- Zn–O cleavage by HCl(aq) in Zn(OH)(H₂O)₂–OZn(OH)(H₂O)₂ (In, Ga, Zn or Sn oxide model cluster, e.g. for IGZO or ITO), extra explicit H2O: 3, etchant: 1 mol/L, preassociated, pathway: metal binds incoming ligand first: r2SCAN-D4/SMD//B3LYP-D4 (remark: this method missed its lab check; includes the metal's uptake of water; the metal may hold too few waters; forms with a further bridge, which can be much lower, were left out) ΔG of TS2 vs. separated reactants (Zn–O cleavage, 25 °C) -50.5 kJ/mol
- bare Al(111) surface, ordered monolayer of the carboxylic acid C8H8O2 (R-COOH → RCOO* + ½ H2, R = benzyl), 2-molecule cell, 4.84 molecules/nm²: rev-vdW-DF2 (remark: not checked against measurements) Φ_bare 4.24 eV